First-principles data

r2SCAN+rVV10//rev-vdW-DF2 run on AlH2Cp adsorbed on Al-terminated Al3Ta(110) (remark: the same calculation in rev-vdW-DF2 missed its lab check) finished: formation energy (against AlH2Cp(g)) = -2.74 eV, formation energy (against Al(s), CH4(g) and H2(g)) = 4.67 eV
RPBE//rev-vdW-DF2 run on Ir(111) with adsorbed CH3CHNHCH3 (remark: the same calculation in rev-vdW-DF2 missed its lab check) finished: formation energy (against CH4(g), NH3(g) and H2(g)) = 2.71 eV
RPBE//rev-vdW-DF2 run on Ru(Me-amd)(CO) adsorbed on Ru/Si-terminated CsCl-type RuSi(110), Me-amd: N,N'-dimethylacetamidinate (remark: the same calculation in rev-vdW-DF2 missed its lab check) finished: formation energy (against Ru(s), CH4(g), NH3(g), H2O(g) and H2(g)) = 7.48 eV
DD-PBE0 run on one F atom replacing one O atom in a-InGaZnO4 cooled at a rate of 3 K ps⁻¹, at an O site originally bonded to Zn at 1.99 Å, In at 2.03 Å, In at 2.05 Å, Fermi level at the conduction band minimum, against ½F2 and ½O2 (remark: a learned potential made the glass; not checked against measurements; one site in one model; the ion has left its site, so it's more like an interstitial near a neutral vacancy) finished: formation energy (charge -1) = -0.12 eV
r²SCAN run on interstitial Na near the interface of SiO2 on Si3N4, 2.9 Å into the amorphous SiO2 from interface 2, bonded to 6 O at charge +1, Fermi level at the VBM of amorphous Si3N4, against bcc Na (remark: one site in one model; not checked against measurements) finished: formation energy (charge +1) = -3.09 eV
RPBE//rev-vdW-DF2 run on Cu(111) with adsorbed OC(O)CC(O)CFO (remark: the same calculation in rev-vdW-DF2 missed its lab check; some starts fell apart, so it may be short-lived) finished: formation energy (against H2O(g), CH4(g), HF(g) and H2(g)) = 10.32 eV
RPBE//rev-vdW-DF2 run on Ni(CH3N(CH3)CH2CHN(CH3)CH3)Cl2/Ni(111) adsorption system (remark: the same calculation in rev-vdW-DF2 missed its lab check; some starts fell apart, so it may be short-lived) finished: formation energy (against Ni(s), CH4(g), NH3(g), HCl(g) and H2(g)) = 7.03 eV
rev-vdW-DF2 run on Co(CH2CHCH)(CO)3 adsorbed on Al/Co-terminated CoAl(110) (remark: this method missed its lab check; the program warned about an electronic state; some starts fell apart, so it may be short-lived) finished: formation energy (against Co(s), CH4(g), H2O(g) and H2(g)) = 6.06 eV
HSE run on oxygen interstitial (O_i) in a-In-Ga-Zn-O with In:Ga:Zn = 2:1:3, at a site where it rests at charge 0 as a peroxide ion, with O bonded to Zn at 1.99 Å, Zn at 2.01 Å, Zn at 2.41 Å, and O bonded to Zn at 2.05 Å, Zn at 2.18 Å, In at 2.27 Å, Fermi level at the conduction band minimum, against ½O2 (remark: a learned potential made the glass; not checked against measurements, and a related check on crystals missed; one site in one model; includes a lasting rearrangement of the glass) finished: formation energy (charge 0) = 0.87 eV, formation energy (charge -2) = -0.19 eV
r2SCAN+rVV10//rev-vdW-DF2 run on AlH2(N(CH3)3) adsorbed on the W(110) surface (remark: the same calculation in rev-vdW-DF2 missed its lab check; some starts fell apart, so it may be short-lived) finished: formation energy (against Al(s), CH4(g), NH3(g) and H2(g)) = -0.77 eV
RPBE//rev-vdW-DF2 run on NiI on a NiSi(010) surface terminated by both Ni and Si atoms (indexed with b < a < c) (remark: the same calculation in rev-vdW-DF2 missed its lab check) finished: formation energy (against Ni(s), HI(g) and H2(g)) = -1.75 eV
HISS run on substitutional fluorine impurity (F_O) in amorphous In-Ga-Zn-O of composition In:Ga:Zn = 1:3:2, at an O site originally bonded to Ga at 1.85 Å, In at 2.09 Å, In at 2.09 Å, Fermi level at the conduction band minimum, against ½F2 and ½O2 (remark: a learned potential made the glass; not checked against measurements; one site in one model) finished: formation energy (charge +1) = -0.07 eV, formation energy (charge -1) = -0.07 eV
rev-vdW-DF2 run on Rh(111) with adsorbed CHCO (remark: this method missed its lab check) finished: formation energy (against CH4(g), H2O(g) and H2(g)) = 2.44 eV
rev-vdW-DF2 run on adsorbed PF on the Si-terminated (011) surface of MnP-type RhSi (axis convention b < a < c) (remark: this method missed its lab check) finished: formation energy (against HF(g), PH3(g) and H2(g)) = -1.31 eV
r²SCAN run on Si vacancy near the interface of SiO2 on the polar faces of 4H-SiC (model 4), 3.8 Å into the 4H-SiC from interface 2, the C face, (000-1), of 4H-SiC against SiO2, at a site bonded to 4 C, Fermi level at the VBM of 4H-SiC, against Si (remark: one site in one model; the defect moves or rebonds away from this site; not checked against measurements) finished: formation energy (charge +2) = 4.86 eV, formation energy (charge +1) = 5.73 eV, formation energy (charge 0) = 7.38 eV
r2SCAN+rVV10//rev-vdW-DF2 run on SiHN(C(CH3)(NCH3))(CH3) adsorbed on Si-terminated IrSi(011) (axes b < a < c) (remark: the same calculation in rev-vdW-DF2 missed its lab check) finished: formation energy (against CH4(g), NH3(g), SiH4(g) and H2(g)) = 1.26 eV